Calculated properties

amorphous ZrO2, reaction Zr-O + CH3OH → Zr-OCH3 + H-O of one molecule with one Zr-O bond, at one 2.02 Å bond picked for a low transition state, with the attacked Zr bonded to 6 O, and the leaving O to 3 Zr at angles of 130° and 132° to the bond, with the molecule beside it, before it reacts | r2SCAN+rVV10 (remark: a learned potential made the glass; other bonds change too) | leaving-group distance d(Zr–O_lg) at the attacked Zr: 2.06 Å | separation between the Zr under attack and the incoming molecule's O: 2.38 Å | separation of the migrating hydrogen from the molecule-derived oxygen: 1.02 Å | distance between the leaving-group oxygen and the transferring hydrogen: 3.19 Å